Computed values

compound & symmetry & functional & remark & calculated onset energy in excess of the band gap E$_g$ [eV] & energy at which direct absorption first reaches 10 per micrometre [eV] & direct absorption coefficient at 589 nm [per μm] & ideal solar cell efficiency for a 0.5 μm thick absorber with direct absorption only [%] \\
\hline
UNpBr$_6$ & C2/m & r2SCAN+rVV10 shifted to the HSE06 gap & - & 0.03 & 3.22 & 0.00 & 9.1 \\
RbSm$_2$CuSe$_4$ & Cmcm & r2SCAN+rVV10 shifted to the HSE06 gap & 4f levels left out & 0.35 & 3.23 & 1.2 & 14.7 \\
Cu$_2$TcCl$_6$ & R$\bar{3}$ & r2SCAN+rVV10 shifted to the HSE06 gap & - & 0.06 & 1.99 & 32 & 23.2 \\
KEr$_2$Cu$_3$Se$_5$ & Cmcm & r2SCAN shifted to the HSE06 gap & 4f levels left out & 0.46 & 2.82 & 0.00 & 11.7 \\
Ba$_5$As$_2$O$_2$ & Ima2 & r2SCAN+rVV10 shifted to the HSE06 gap & - & 0.10 & 2.17 & 5.4 & 24.4 \\
CuAlGe$_2$S$_6$ & C2/c & r2SCAN shifted to the HSE06 gap & - & 0.19 & 2.78 & 0.00 & 9.9 \\
TbPaMoO$_6$ & P4$_2$nm & r2SCAN shifted to the HSE06 gap & 4f levels left out & 0.07 & 1.96 & 14 & 18.7 \\
CaYCuSe$_3$ & Cmcm & r2SCAN shifted to the HSE06 gap & - & 0.68 & 3.52 & 0.00 & 10.5 \\